Simulation summary

Q: What does HSE06 give for Pt on Si's site next to Se on Si's site in diamond cubic Si (space group Fd-3m) (charge +1, spin 1/2, about C1 symmetry, nucleus: Pt with 3 Si at 2.32 to 2.34 Å and 1 Se at 2.52 Å, part of the defect and with the most spin) (remark: transition-metal guests' couplings missed their lab check; sensitive to the k-mesh; much of the isotropic part may be the PAW potential's error; rough, as it's sensitive to the k-mesh; the orbital term is left out, and may be large)?
A: The ¹⁹⁵Pt hyperfine A-tensor eigenvalue closest to zero is 296 MHz, the principal component of A(¹⁹⁵Pt) with the middle absolute value is -558 MHz, the largest-magnitude principal ¹⁹⁵Pt HFCC is -640 MHz and the core-polarization contribution to the isotropic ¹⁹⁵Pt hyperfine coupling is -112 MHz.